First-principles data

At the DFT-r2SCAN level, SnSi7GeC (Cm) shows a ⟨d_NN⟩ for Si of 2.240 Å and a ⟨d_NN⟩ for Ge of 2.377 Å.
At the DFT-r2SCAN level, Ge10Sn3SiC2 (Cm) shows a ⟨d_NN⟩ for Si of 2.029 Å and a ⟨d_NN⟩ for Sn of 2.272 Å.
According to DFT-r2SCAN, SnSiGe2C (Cm) has a ⟨d_NN⟩ for Si of 2.343 Å and a ⟨d_NN⟩ for Ge of 2.127 Å.
At the DFT-r2SCAN level, SnSi2Ge6C (Cm) shows a ⟨d_NN⟩ for Si of 2.379 Å and a ⟨d_NN⟩ for Ge of 2.290 Å.
According to DFT-r2SCAN, Ba3Au3In6Si2Ge (Fmm2) has a ⟨d_NN⟩ for Si of 2.463 Å.
According to DFT-r2SCAN, Sn3Si2CGe4 (C2) has a ⟨d_NN⟩ for Si of 1.918 Å and a ⟨d_NN⟩ for Sn of 2.385 Å.